Simulation summary

Cs4Si2AsP3 (space group Cm) was studied in r2SCANh, where its energy relative to the composition-weighted average of Cs$_{2}$SiP$_{2}$ and Cs$_{2}$SiAs$_{2}$ in their Ibam forms equals 0.976 meV per atom.